Simulation summary

non-crystalline In-Ga oxide of metal composition In:Ga = 1:2, O atom (bonded to 3 In and 1 Ga at 1.93 to 2.29 Å), defect-free, quenched sample 3
functional: LAK on r²SCAN geometries
remark: such values missed their lab check; a learned potential made the glass
quadrupole coupling C_Q of ¹⁷O: 2.22 MHz

polar orthorhombic (Pca21) HfO2 with Y on 6.25% of the cation sites and V on 6.25% of the cation sites, stress-free, one quasi-random Hf28Y2V2O64 cell, uniform polarization reversal with oxygen crossing the cation planes, through Pbcm
functional: GGA-PBEsol
remark: not checked against measurements
switching barrier: 135.8 meV per formula unit
energy of the reversed state relative to the start, with the dopants left in place: 6.8 meV per formula unit
spontaneous polarization (half the charge switched along c): 73.4 μC/cm²

amorphous indium gallium zinc oxide with an atomic ratio of In:Ga:Zn = 2:3:1, O atom (bonded to 2 In, 1 Ga and 1 Zn; 3.77 Å from the defect) at interstitial H (charge -1; as H on metal; nearest metals Ga at 1.7 Å, In at 2.2 Å, Ga at 2.8 Å, Zn at 2.9 Å and In at 3.0 Å)
functional: r²SCAN
remark: such values missed their lab check; a learned potential made the glass; usually not the lowest form at this charge; includes a lasting rearrangement of the glass
quadrupole coupling C_Q of ¹⁷O: -2.47 MHz
field-gradient asymmetry η: 0.41

TiSi [Pnma], interstitial O next to a vacancy of Ti
functional: RPBE + defect scattering theory
remark: not checked against measurements; only the initial slope, as a whole at.% may add far less
residual resistivity in the dilute limit (averaged over directions): 112 μΩ cm per at.%

initially adsorbate-free Cu(111) slab with H added at an areal density of 18.2 nm⁻², recoil ejection of CuH from the surface, kick along the outward normal to the group CuH as a whole with ligands that it shared with its neighbours, which has 9 Cu-Cu, 2 Cu-H and 2 H-Cu bonds to the surface and whose Cu lies 0.85 Å below the highest atom, 0.66 nm² cell at 0 K
functional: r²SCAN
mean length of its Cu-Cu bonds to the surface (before the kick): 2.54 Å
mean length of its Cu-H bonds to the surface (before the kick): 1.69 Å
mean length of its H-Cu bonds to the surface (before the kick): 1.69 Å
Cu-H bond length within the group (before the kick): 1.69 Å
total Bader charge of the group (before the kick): 0.02 e
Bader charge of the kicked Cu (before the kick): 0.25 e

additional F atom in a-TiN, mean over cells
functional: r²SCAN on a learned potential's geometries
remark: a learned potential made the glass; too high, as those sites weren't relaxed in DFT
median energy of its other sites above the most stable: 2.77 eV

initially bare tetragonal SrTiO3(001), SrO-ended, after adsorbing 2.5 HF per nm², reaction HF(g) → HF(surface, split or whole), 1.21 nm² cell
functional: rev-vdW-DF2//r²SCAN+rVV10
remark: not checked against measurements
mean reaction energy (from zero up to this coverage): -2.08 eV
mean reaction energy (from 0.8 per nm² up to this coverage): -2.03 eV

ordered Sc0.125Al0.875N [Cm], substitutional strontium impurity at the scandium site, an ordered alloy
functional: HSE
remark: not checked against measurements
emission width at 300 K (electron capture at charge 0): 0.61 eV